DFT results

When Si2H6* → SiH3SiH2* + H* on Mo(110) already carrying 2.7 × 10¹⁴ N(CH3)2/cm² (slab cell with a surface area of 1.12 nm²) is calculated with optB88-vdW//rev-vdW-DF2 (remark: the same calculation in rev-vdW-DF2 missed its lab check on clean surfaces' barriers; the layer rearranges into a higher form than its reference, and a lower one may exist; an adsorbate has partly split; an adsorbed state may be short-lived; no saddle was found on the path; a reactant or product has no intact minimum; further bonds break past the saddle), the peak energy of the proposed pathway relative to the adsorbed products at infinite separation is 3.15 eV.
When the dissociation of adsorbed O3 into adsorbed O2 and O on Ru(0001) with 1.9 preadsorbed Cp ligands per nm² (slab cell with a surface area of 1.59 nm²) is calculated with r²SCAN+rVV10//rev-vdW-DF2 (remark: the same calculation in rev-vdW-DF2 missed its lab check on clean surfaces' barriers; an adsorbed state may be short-lived; no saddle, as the path falls straight to the products; a reactant or product has no intact minimum), the peak energy of the proposed pathway relative to the adsorbed products at infinite separation is 3.12 eV.